With r²SCAN, we obtain for AgHg2InS4 [Pmn21] a mean atomic volume of 25.3 Å³/atom.
With r2SCAN+rVV10, we obtain for HfZrS2Se2 [Cm] a mean atomic volume of 24.0 Å³/atom.
With GGA-PBEsol, we obtain for In6NSb2PAs2 [Cm] (+2.4% biaxial strain in the (001) plane) a mean atomic volume of 27.5 Å³/atom.
Calculations on C16H22Se8 [P-1] with TASK yield a calculated Eg of 0.44 eV.
With GGA-PBEsol, we obtain for SrCu2GeSe4 [I-42m] a lowest ω_opt(Γ) (< 0 if imaginary) of 26.71 1/cm.
Calculations on AlCoNi2C [P4/mmm] with HSE yield a formation energy of -0.20 eV/atom.
With HSE, we obtain for Sn4ZnSeTe4 [R3m] (on the lattice of Pb4ZnSeTe4) (remark: doubtful: a control may not isolate what it is meant to, or may not be quite as described) a calculated Eg of 0.44 eV.
Calculations on CdHg4SeTe4 [Imm2] with HSE yield a mean atomic volume of 34.0 Å³/atom.
With rev-vdW-DF2+U, we obtain for Na2ZnSiSe4 [I-4] (at 2 GPa) an effective mass of electrons of 0.21 m₀.
Calculations on NbMoCo [Cm] with MS1 yield a calculated Eg of 0.00 eV.
When unstrained Ag (Fm-3m) is measured, the band gap is 0 eV (a metal, no gap). Calculations on 4H-Ag [P63/mmc] (+2% uniaxial strain along [11-20]) with GGA-PBEsol yield a calculated Eg of 0.00 eV.
Calculations on HfTaNbWSi2 [Cm] with SCAN+rVV10 yield an electronic density of states near the Fermi level (within about 0.4 eV) of 0.595 states/eV per atom.
With r²SCAN, we obtain for CdAl4As2P2S [Pm] (-0.75% biaxial strain in the (001) plane) a calculated lowest direct band-gap energy E_dir of 1.905 eV.
Calculations on RuZn [Pm-3m] with SevenNet-l3i5 (machine-learned potential) yield a B0 of 168 GPa.
Calculations on GaAl4BAs6 [P3m1] with revPBE0 yield a calculated lowest direct band-gap energy E_dir of 1.618 eV.
With vdW-DF2, we obtain for Zr3VN [C2/m] (remark: doubtful: it includes the strain energy of another functional's geometry) a formation energy of -0.60 eV/atom.